Calculated properties

According to r2SCAN+rVV10, Au3K3Br8 (C2/c, #15) has a crystallographic density Dx of 5.29 g/cm^3, an E_compound − E_competing phases of 10 meV per atom and a cohesive energy (E_coh) of 2.83 eV atom⁻¹.
According to r²SCAN, LiZnN (lithium zinc nitride) (Pnma, #62) has a shear modulus of 81 GPa and an elastic modulus of 200 GPa.
At the r²SCAN level, Al4Pd3Ge (R3m, #160) shows a shear modulus of 49 GPa and an elastic modulus of 130 GPa.
According to r2SCAN+rVV10, Bi3SrTe4 (Pm-3m, #221) has a crystallographic density Dx of 7.43 g/cm^3, an E_compound − E_competing phases of 145 meV per atom, a cohesive energy (E_coh) of 2.99 eV atom⁻¹ and a Fermi-level density of states of 0.55 per eV per atom.